Formula & Space group & Theory & Remark & Formation energy per atom [eV/atom] \\
\hline
LuPt$_2$Ni & P4/mmm & DFT (PBEsol) & - & -0.83 \\
RhPtAl$_2$ & Fm-3m & rSCAN & - & -1.05 \\
Ta$_2$TiWN$_2$ & P2$_1$/m & SevenNet-0 (machine-learned potential) & - & -0.81 \\
TaSn$_3$S$_7$Te & P3m1 & HSE06+D3(BJ) & doubtful: it includes the strain energy of another functional's geometry & -0.43 \\
Zr$_2$Cr$_2$CN$_3$ & Imm2 & DFT (r2SCAN) & doubtful: it includes the strain energy of another functional's geometry & -0.81 \\
MgPb3Sn2Te6 & P3m1 & DFT (r2SCAN) & - & -0.50 \\
TiCo$_3$ & Fm-3m & DFT (LDA) & - & -0.16 \\
BrCl$_{2}$Li$_{2}$Rb & Immm, no. 71 & hybrid DFT (HSE06) & - & -1.92 \\